otherwise H-covered Si(001)-2×1 with unrebonded SB steps, reaction SiH2Cl* + H* → SiH2* + HCl(g) (elimination from an adsorbed fragment; the group's Cl leaves with the other site's H) at two neighbouring atoms of a step's edge (Si-SiH2Cl and Si-H), 4.73 nm² cell; transition-state theory on rev-vdW-DF2//r2SCAN+rVV10 (remark: not checked against measurements; a lower path may exist; the products lie above the transition state); log10 of the rate constant of crossing the barrier in s⁻¹ (400 °C): -6.5; log10 of the rate constant of crossing the barrier in s⁻¹ (600 °C): -2.1; log10 of the rate constant of crossing the barrier in s⁻¹ (800 °C): 0.7; log10 of the rate constant of crossing the barrier in s⁻¹ (1000 °C): 2.7
a-SiO$_2$ with 4.1 OH/nm², reaction O-H* + O-AlMeCl* → (O)2AlCl* + CH4 (later ligand exchange; following O-H* + AlMe2Cl → O-AlMeCl* + CH4; the grafted Al is bonded to one O and one OH of the surface), lateral cell area of 1.45 nm²; transition-state theory on RPBE//r2SCAN+rVV10 (remark: r2SCAN+rVV10 missed its lab check on barriers; one patch of a glass that a learned potential made); log10 of the rate constant of crossing the barrier in s⁻¹ (100 °C): -3.3; log10 of the rate constant of crossing the barrier in s⁻¹ (200 °C): 0.1; log10 of the rate constant of crossing the barrier in s⁻¹ (300 °C): 2.4; log10 of the rate constant of crossing the barrier in s⁻¹ (400 °C): 4.0